amorphous Sr0.6Ti0.4O1.02N0.25 on 4H-SiC
functional: dielectric-dependent PBE0
remark: a learned potential made the glass
theoretical insulator band gap: 4.726 eV

GaN covered by a-Y0.8Sc0.2O1.09N0.27
functional: dielectric-dependent PBE0
remark: a learned potential made the glass
theoretical insulator band gap: 4.002 eV

GaN covered by a-Ti0.9Ba0.1O1.9
functional: dielectric-dependent PBE0
remark: a learned potential made the glass
theoretical insulator band gap: 4.842 eV

amorphous Al0.8Y0.2O1.29N0.14 on AlGaAs2
functional: dielectric-dependent PBE0
remark: a learned potential made the glass; this method failed its lab check
theoretical insulator band gap: 6.094 eV

Ge covered by a-Zr0.7Ti0.3O2
functional: dielectric-dependent PBE0
remark: a learned potential made the glass; this method failed its lab check
theoretical insulator band gap: 4.976 eV

Si covered by a-Y0.9La0.1O1.5
functional: dielectric-dependent PBE0
remark: a learned potential made the glass; this method failed its lab check
theoretical insulator band gap: 5.562 eV

GaN covered by a-Sr0.6Si0.4O1.4
functional: dielectric-dependent PBE0
remark: a learned potential made the glass
theoretical insulator band gap: 6.364 eV

Si covered by a-Ga0.5Si0.5O1.5N0.17
functional: dielectric-dependent PBE0
remark: a learned potential made the glass; this method failed its lab check
theoretical insulator band gap: 6.358 eV

ML MoS2 covered by a-TaO2.14N0.24
functional: dielectric-dependent PBE0
remark: a learned potential made the glass; this method failed its lab check
theoretical insulator band gap: 4.781 eV

ML MoSe2 covered by a-Y0.7Hf0.3O1.65
functional: dielectric-dependent PBE0
remark: a learned potential made the glass; this method failed its lab check
theoretical insulator band gap: 5.893 eV

amorphous Nb2O5 on GaAs
functional: dielectric-dependent PBE0
remark: a learned potential made the glass; this method failed its lab check
theoretical insulator band gap: 5.268 eV

4H-SiC covered by a-MgZnO2
functional: dielectric-dependent PBE0
remark: a learned potential made the glass
theoretical insulator band gap: 4.029 eV